DFT results

DFT (r2SCAN) predicts that Zr8Cr2FePt (space group C222, orthorhombic) has a magnetic moment of 0.3 μB per atom.

HISS gives the (110) surface plane of FeRh2Al3 (space group P4/mmm, tetragonal) (4.1 Å film) a work function of 4.7 eV.

DFT (PBEsol) predicts that AlW4 (space group I4/m, tetragonal) has a density of states within about 0.4 eV of the Fermi level of 0.489 states/eV per atom.

DFT (PBEsol) predicts that K2Na2Ag2SbBi (space group Pm, monoclinic) has an electron effective mass of 0.21 electron masses.

DFT (PBEsol) gives a neutral Mg antisite on the Y site in MgY2ScC (space group P4/mmm, tetragonal) (40-atom cell, from the pure elements) a formation energy of 1.0 eV.

DFT (LDA) gives the (10-10) surface plane of WTi2O6 (space group P-31m, trigonal) (17.2 Å film) (remark: doubtful) a work function of 3.1 eV.

hybrid DFT (HSE06) gives the (11-20) surface plane of InAl4N2P3 (space group R3m, rhombohedral) (5.5 Å film) an electron affinity of 4.3 eV.

PET-OMat-S (machine-learned potential) gives Cd2Hg3Se2TeS2 (space group Pm, monoclinic) a shear modulus (Hill average) of 14.64 GPa, a Young's modulus (Hill average) of 39.41 GPa, a highest zone-centre vibration of the computed cell of 245.3 cm⁻¹, an energy of mixing from Cd2Hg3Se2Te3 and Cd2Hg3Se2S3 in the R3m structure of 15.45 meV/atom, a Poisson's ratio (Hill average) of 0.346 and a longitudinal speed of sound in a polycrystal of 3.095 km/s.

r2SCAN+rVV10+SOC gives the (110) surface plane of IrPtGe4 (space group I41/amd, tetragonal) (6.3 Å film) a density of states within about 0.2 eV of the Fermi level of 0.515 states/eV per atom.

r2SCAN+D3(BJ) predicts that Lu at the Ta position (site 1 of 2) in 6R-tantalum disulfide (1 in 8) has a substitution energy of -1.6 eV.

DFT (r2SCAN) predicts that the (0001) surface plane of Mn2PtNi9 (space group P-3m1, trigonal) (6.1 Å film) has a computed band gap of 0.0 eV.

rVV10 predicts that La at the Y position in YAuO2 (space group P63/mmc, hexagonal) (1 in 8) (remark: doubtful: it includes the strain energy of another functional's geometry) has a substitution energy of 0.6 eV.

DFT (PBEsol) gives a neutral Mo monovacancy in a sheet of WMo2O8 (33-atom cell) (remark: doubtful: a missing or small moment may come from starting with too little spin, or none) a work function of 6.1 eV.

DFT (LDA) predicts that a neutral Hg monovacancy (site 1 of 3) in Hg3Zn5S6Se2 (space group P3m1, trigonal) (48-atom cell) has a computed gap between filled and empty levels of 0.000 eV.

MACE-MPA-0 (machine-learned potential) predicts that TiAlBrCl5 (space group P1, triclinic) has a formation energy of -1.5 eV per atom.

hybrid DFT (HSE06) gives the (110) surface plane of RbAlS2 (space group Ama2, orthorhombic) (10.5 Å film) a computed smallest direct gap of 3.614 eV.

DFT (r2SCAN) predicts that the (100) surface plane of LaPdBi2 (space group P4/nmm, tetragonal) (9.3 Å film) has a surface energy of 0.7 J/m².

r2SCAN+rVV10 gives RhMn2NiSe8 (space group C2/m) (remark: not the ground state) a mean distance from Ni to its 6 nearest neighbours of 2.400 Å and a mean distance from Mn to its 6 nearest neighbours of 2.476 Å.

mBJ gives Zn4As5P3 (space group P1, triclinic) a median energy of the optical transitions of 4.759 eV.

DFT (r2SCAN) predicts that HfSc3Zn2Al6 (space group R3m, rhombohedral) has a density of states within about 0.4 eV of the Fermi level of 0.587 states/eV per atom and an energy of mixing from Sc2ZnAl3 and Hf2ZnAl3 in the R-3m structure of 12.58 meV/atom.

SevenNet-l3i5 (machine-learned potential) gives NiMo3Al2B4 (space group Cm) a transverse speed of sound in a polycrystal of 3.687 km/s and an elastic Debye temperature of 556.1 K.

DFT (LDA) predicts that Ca2PbBr6 (space group P-31m, trigonal) has a computed band gap of 3.4 eV.

r2SCAN+SOC predicts that the (11-20) surface of In3Al2N4As (space group R3m) (3.5 Å film) (remark: doubtful: it includes the strain energy of another functional's geometry) has a surface energy of 0.8 J/m².

N12 predicts that the (100) surface of ScGeSe (space group P4/nmm) (5.5 Å film) has a work function of 3.8 eV.